compound, system, functional, remark, Bader charge of the Be atom (as an adatom) [e], Bader charge of the Be atom (in the top layer) [e]
bare AlAs(110), "reaction Be (adatom) + Al (top layer) → Be (top layer) + Al (adatom) (incorporation of an adatom), 1.36 nm² surface cell", r²SCAN+rVV10, charges from the smooth valence density, 0.35, 1.55